Computed values

reaction Ru(chd)* + O* → Ru(cyclo[CH2CHCHCHCHCH])* + OH* on Ru(10-11), chd: 1,3-cyclohexadiene
functional: rev-vdW-DF2
remark: this method missed its lab check
activation barrier from the separately adsorbed reactants: 1.22 eV

the reaction Si2H6* + F* → SiH3SiH2* + HF* on Si-terminated IrSi(011) (axes b < a < c)
functional: rev-vdW-DF2
remark: this method missed its lab check; the path may rise further; only an estimate, as no saddle converged
activation barrier from the separately adsorbed reactants: 0.32 eV

the reaction CoCl2* + Al* → AlCl* + CoCl* on Al/Co-terminated CoAl(110)
functional: optB88-vdW//rev-vdW-DF2
remark: the same calculation in rev-vdW-DF2 missed its lab check; the saddle is only one stage's, and another may be higher; a lower minimum lies just before the saddle; DFT didn't follow the whole path
activation barrier from the separately adsorbed reactants: 0.02 eV

reaction CHCHCHCHC* + O* → CHCCHCHC* + OH* on the W(110) surface
functional: optB88-vdW//rev-vdW-DF2
remark: the same calculation in rev-vdW-DF2 missed its lab check
activation barrier from the separately adsorbed reactants: 1.61 eV

the reaction RhCl(CO)2* + AlH3* → AlH3Cl* + Rh(CO)2* on Al/Rh-terminated RhAl(110)
functional: optB88-vdW//rev-vdW-DF2
remark: the same calculation in rev-vdW-DF2 missed its lab check; further bonds break past the saddle
activation barrier from the separately adsorbed reactants: 0.60 eV

Langmuir–Hinshelwood reaction between MoI2* and H* giving MoI* and HI* on Mo/N-terminated beta-Mo2N(001)
functional: rev-vdW-DF2
remark: this method missed its lab check; the program warned about an electronic state; probably too high; only an estimate, as no saddle converged
activation barrier from the separately adsorbed reactants: 2.21 eV

the reaction CH3OH* + F* → CH3O* + HF* on Ir(111) precovered with 11.6 F per nm², 1.03 nm² cell
functional: optB88-vdW//rev-vdW-DF2
remark: the same calculation in rev-vdW-DF2 missed its lab check on clean surfaces' barriers; only an estimate, as no saddle converged
activation barrier from the separately adsorbed reactants: 0.52 eV
energy of the transition state less that on the clean surface, both relative to the gas: -0.87 eV

reaction between surface-bound SiF and H that leaves HF and Si adsorbed on a PtSi(011) surface terminated by silicon (Miller indices for b < a < c)
functional: RPBE//rev-vdW-DF2
activation barrier from the separately adsorbed reactants: 1.98 eV

reaction Ti(N(CH3)2)2Cl2* + Al* → Ti(N(CH3)2)2Cl* + AlCl* on Al-terminated Al3Ti(110)
functional: rev-vdW-DF2
remark: this method missed its lab check; a lower path, on which other bonds change too, may exist
activation barrier from the separately adsorbed reactants: 0.97 eV

the reaction H2O* + O* → 2 OH* on Co/Si-terminated CoSi(100)
functional: optB88-vdW//rev-vdW-DF2
remark: the same calculation in rev-vdW-DF2 missed its lab check; a lower minimum lies just before the saddle
activation barrier from the separately adsorbed reactants: 0.06 eV

the reaction Si2H6* + I* → SiH3SiH2* + HI* on Si-terminated Mo3Si(110)
functional: RPBE//rev-vdW-DF2
remark: an adsorbate has partly split
activation barrier from the separately adsorbed reactants: 1.55 eV

reaction CHCO* + O* → CCO* + OH* on the Cu(111) surface
functional: r2SCAN+rVV10//rev-vdW-DF2
remark: the same calculation in rev-vdW-DF2 missed its lab check
activation barrier from the separately adsorbed reactants: 0.54 eV

surface reaction RhCl(CO)2(ads) + BH2(ads) → Rh(CO)2(ads) + BH2Cl(ads) on Rh(111)
functional: rev-vdW-DF2
remark: this method missed its lab check
activation barrier from the separately adsorbed reactants: 0.63 eV

surface reaction SiH4_ads + Cl_ads → SiH3_ads + HCl_ads on Si-terminated NbSi2(10-12)
functional: r2SCAN+rVV10//rev-vdW-DF2
remark: the same calculation in rev-vdW-DF2 missed its lab check; only an estimate, as no saddle converged
activation barrier from the separately adsorbed reactants: 1.47 eV

the reaction NH3* + Cl* → NH2* + HCl* on Ni/Si-terminated NiSi(111)
functional: RPBE//rev-vdW-DF2
remark: the top lies below the separated reactants or products
activation barrier from the separately adsorbed reactants: 1.31 eV

surface reaction Al(CH3)2(ads) + ScBr3(ads) → Al(CH3)2Br(ads) + ScBr2(ads) on Al/Sc-terminated Al3Sc(111)
functional: rev-vdW-DF2
remark: this method missed its lab check; the saddle is only one stage's, and another may be higher; a lower path, on which other bonds change too, may exist; DFT didn't follow the whole path
activation barrier from the separately adsorbed reactants: 1.13 eV